DFT results

| crystal | space group | method | density of states at the Fermi level [per eV per atom] |
|---|---|---|---|
| Pt₂Cu₅B | Pbam | r2SCAN | 0.31 |
| YNbNi | Pmmn | r2SCAN | 0.73 |
| Ca2Ni4PtGe3 | P-4m2 | r2SCAN | 0.76 |
| MoRh₆Ga | P4/mmm | r2SCAN | 0.68 |
| CaIrCuGe₂ | I-4m2 | r2SCAN | 0.41 |
| Nb₂PtSn | P4/mmm | r2SCAN | 0.67 |
| Er-124 (Ba₂ErCu₄O₈) | - | r2SCAN | 0.15 |
| SrPt₂Al₂ | P4/nmm | r2SCAN | 0.47 |